Calculated properties

| compound | space group | theory | remark | theoretical bandgap energy [eV] |
|---|---|---|---|---|
| triclinic KNa3TiO4 | P-1 | DFT (r2SCAN) | - | 4.03 |
| RbKIn2Cl8 | I-4 | hybrid DFT (HSE06) | - | 5.05 |
| monoclinic HgH2F3 | P21/m | hybrid DFT (HSE06) | - | 0.00 |
| monoclinic Ca3Ga2Si2 | C2/m | DFT (r2SCAN) | - | 0.00 |
| monoclinic Ca2In2Ga | C2/m | DFT (r2SCAN) | - | 0.00 |
| tetragonal MgFeAlO4 | P4122 | r2SCAN+U | - | 2.39 |
| tetragonal La3MgAg4 | P4/mmm | DFT (r2SCAN) | - | 0.00 |
| monoclinic Rb2KTl3Br6 | C2/m | r2SCAN+rVV10 | - | 3.61 |
| triclinic CsPdHCl6 | P-1 | r2SCAN+rVV10 | - | 1.26 |
| (NH4)2OsBr6 | I4/mmm | hybrid DFT (HSE06) | - | 1.33 |
| tetragonal PmF3 (promethium(III) fluoride) | I4/mmm | hybrid DFT (HSE06) | 4f levels left out | 7.22 |
| Ni3SnSe4 | C2 | hybrid DFT (HSE06) | - | 0.00 |
| orthorhombic CaNiZn | Imma | DFT (r2SCAN) | - | 0.00 |
| cubic PtAuBi | F-43m | hybrid DFT (HSE06) | - | 0.00 |
| cubic Ti2NbV | F-43m | DFT (r2SCAN) | - | 0.00 |
| orthorhombic Pd6BiSb | Pmma | hybrid DFT (HSE06) | - | 0.00 |
| trigonal TaMoGaC | P-3m1 | DFT (r2SCAN) | - | 0.00 |
| cubic Cs2RbCrH6 | Fm-3m | hybrid DFT (HSE06) | - | 4.77 |
| tetragonal Ce2PuO4Se | P4/mmm | r2SCAN+U | - | 0.18 |
| tetragonal Y2Pt3Al4Ge | P-4m2 | DFT (r2SCAN) | - | 0.00 |
| Li2AgPuCl8 | P-1 | r2SCAN+rVV10 | - | 0.55 |
| monoclinic La2CoMnO6 (lanthanum cobalt manganite) | P21/c | hybrid DFT (HSE06) | - | 2.45 |
| orthorhombic BaInGa2Sn | Imm2 | DFT (r2SCAN) | - | 0.00 |
| La4AsN2Te2 | C2/m | hybrid DFT (HSE06) | - | 0.79 |